Calculated properties

When orthorhombic TiBrClI2 (space group #65) (m/n superlattice, m = 2, n = 2) is calculated with HSE06+D3, the ⟨dNN⟩ for Cl is 2.237 angstrom.